r²SCAN+U, at the ground state's structure predicts that AlCa2O3Cl [P4/nmm, no. 129] has a predicted position of the Eu(II) 5d state below the host CB edge of 0.44 eV.

r²SCAN+U, at the ground state's structure gives CaLi2O2 [P-3m1, no. 164] a predicted position of the Eu(II) 5d state below the host CB edge of 0.91 eV.